| formula | symmetry | theory | mean atomic volume [Å^3/atom] |
|---|---|---|---|
| Ru2Co | P-62m | PET-OMat-S (machine-learned potential) | 12.7 |